DFT results

1. MnRuI6 [C2/m]: LDA net magnetic moment μ 0.63 μB/atom
2. USb [Fm-3m]: r2SCAN-L net magnetic moment μ 1.44 μB/atom
3. tetragonal PuSe2 [No. 129]: LDA net magnetic moment μ 1.64 μB/atom
4. rhombohedral BaLa2FeO6 [No. 148], cell parameters taken from BaSc2FeO6: rSCAN net magnetic moment μ 0.20 μB/atom
5. orthorhombic RuNi6Cu5 [No. 71]: PBEsol net magnetic moment μ 0.21 μB/atom
6. tetragonal MnS [No. 136], pressure: 10 GPa: r2SCAN net magnetic moment μ 0.00 μB/atom
7. monoclinic U2CoS5 [No. 15]: PBEsol+SOC (remark: doubtful) net magnetic moment μ 0.30 μB/atom
8. orthorhombic SrV10O15 [No. 64], +3% uniaxial strain parallel to [010]: PBEsol+SOC net magnetic moment μ 0.23 μB/atom